First-principles data

Q: What does r²SCAN+rVV10 and r²SCAN give for AlCuCOCl₄ (space group P-1)?
A: The electron Fröhlich parameter α_e is 8.89, the Fröhlich polaron coupling constant for holes is 13.6 and the average LO phonon energy is 26 meV.

Q: What does DFT-r2SCAN give for Ga₂Ca₅As₆ (space group Pbam)?
A: The electron Fröhlich parameter α_e is 0.514, the polaronic binding energy of a conduction electron is 14 meV, the e⁻ polaron eff. mass is 0.33 m0, the Fröhlich polaron coupling constant for holes is 0.762, the binding energy E_pol of a hole polaron is 21 meV and the polaron mass for holes is 0.57 m0.